Within DFT (PBEsol), FeMn3Sc2 (space group No. 166) is found to have a lowest optical phonon frequency at Γ (imaginary shown as negative) of 140.4 cm-1.